Crystal; Case; Functional; Remark; Result
aqueous-phase reaction between Si(OH)(CH3)(OSiH3)2 and H2O2 forming Si(OH)(OCH3)(OSiH3)2 and H2O; 1 M undissociated species in pure water, implicit solvent only; ωB97M-V/SMD//B3LYP-D4; checked against only a few measurements; "ΔG at 25 °C -322.2 kJ/mol; Eel(products) − Eel(reactants) -342.7 kJ/mol"
aqueous-phase reaction between CH3C(O)OOH and GeF2(OH)(SiH3) forming CH3COOH and GeF2(OH)(OSiH3); 1 M undissociated species in pure water, implicit solvent only; DLPNO-CCSD(T)/CBS//B3LYP-D4 plus ωB97M-V/SMD solvation; checked against only a few measurements; ΔG at 25 °C -427.8 kJ/mol